DFT results

* Ni5Pb (R32): GGA-PBEsol (remark: without LO-TO splitting) highest optical phonon frequency at Γ 260 cm^-1
* CaZrSn2O7 (C2): LDA (remark: doubtful: it includes the strain energy of another functional's geometry) heat of formation -2.63 eV atom⁻¹